Calculated properties

| Compound | Space group | expt. | Method | Remark | Formation energy [eV per atom] |
|---|---|---|---|---|---|
| SrTi2ZrO6 | No. 123 | - | r²SCAN | doubtful: it includes the strain energy of another functional's geometry | -3.1 |
| Au2CuInSn | No. 156 | - | GGA-PBE | - | -0.1 |
| ErCoMnSi2 | No. 119 | - | GGA-PBEsol | not the ground state | -0.7 |
| NaAgSe | No. 129 | - | PET-MAD-S 1.6 (machine-learned potential) | - | -0.8 |
| anatase-type ZrO2 | I41/amd | ZrO2 (monoclinic, P21/c): formation enthalpy -1100 kJ/mol (298 K) | DFT-LDA | - | -3.8 |
| Ag2PdSn | No. 6 | - | BLYP | doubtful: it includes the strain energy of another functional's geometry | 0.0 |
| YSc3AlN5 | No. 160 | - | r²SCAN | doubtful: it includes the strain energy of another functional's geometry | -1.9 |
| Ni2AgCu3 | No. 6 | - | GGA-PBEsol | - | 0.1 |
| NbVZn6 | No. 123 | - | SevenNet-0 (machine-learned potential) | - | -0.1 |
| Zr2VSnSe8 | No. 164 | - | vdW-DF-cx | doubtful: it includes the strain energy of another functional's geometry | -1.0 |
| ordered Ta1.5Nb1.5C2 | No. 156 | - | MACE-MPA-0 (machine-learned potential) | - | -0.4 |
| VTaWC3 | No. 156 | - | SevenNet-l3i5 (machine-learned potential) | - | -0.3 |
| TiNbO4 | No. 119 | - | SevenNet-0 (machine-learned potential) | - | -2.8 |
| BaCaHf2O6 | No. 38 | - | MACE-MPA-0 (machine-learned potential) | - | -3.5 |
| BiAlSb2Te6 | R3m | - | r2SCAN+rVV10 | doubtful: it includes the strain energy of another functional's geometry | -0.2 |
| ordered InTe0.5Se0.5 | No. 186 | - | PET-OMAD-S+D3(BJ) (machine-learned potential) | - | -0.3 |